compound; space group; system; theory; remark; result
theta-Al₂O₃; -; F-H pair (F_O–Hᵢ), charge +1, spin 1/2, on the O site with 3 Al at a mean 1.83 Å, about C1 symmetry, nucleus: H with 1 O at 1.44 Å, part of the defect and with the most spin; HSE06 hybrid DFT; this charge is never the stable one; "isotropic component of the ¹H hyperfine tensor 787 MHz; ¹H dipolar hyperfine coupling T (A∥ = a_iso + 2T) 11.6 MHz; site spin magnetisation (Voronoi-cell integration) 0.505 electrons; s-projected spin magnetization within the atom's PAW sphere 0.205 electrons; site-projected net spin of p character (PAW sphere) 0.010 electrons"
h-BN; -; B-H pair (B_N–Hᵢ), at the measured lattice, charge 0, spin 1/2, about Cs symmetry, nucleus: H with 2 B at 1.24 to 1.38 Å, part of the defect, 1.24 Å from the atom with the most spin; HSE06 hybrid DFT; -; "isotropic component of the ¹H hyperfine tensor 34.6 MHz; ¹H dipolar hyperfine coupling T (A∥ = a_iso + 2T) -10.1 MHz; site spin magnetisation (Voronoi-cell integration) 0.079 electrons; s-projected spin magnetization within the atom's PAW sphere 0.009 electrons; site-projected net spin of p character (PAW sphere) 0.003 electrons"
alpha-quartz GeO2; P3121; Al on Ge's site next to interstitial H, charge +1, spin 1/2, about C1 symmetry, nucleus: H with 1 O at 0.99 Å, part of the defect, 3.78 Å from the atom with the most spin; HSE06 hybrid DFT; HSE06, which gave the structure, may spread the hole too far; "isotropic component of the ¹H hyperfine tensor -0.25 MHz; ¹H dipolar hyperfine coupling T (A∥ = a_iso + 2T) 1.16 MHz; site spin magnetisation (Voronoi-cell integration) 0.000 electrons"
Ge; -; H interstitial (Hᵢ), at the measured lattice, charge 0, spin 1/2, about D3d symmetry, nucleus: H with 2 Ge at 1.67 to 1.68 Å, part of the defect, 1.67 Å from the atom with the most spin; PBEsol on HSE06 geometries; "this charge is never the stable one; probably depends on the cell's size"; "isotropic component of the ¹H hyperfine tensor -6.95 MHz; ¹H dipolar hyperfine coupling T (A∥ = a_iso + 2T) 3.84 MHz; site spin magnetisation (Voronoi-cell integration) 0.029 electrons"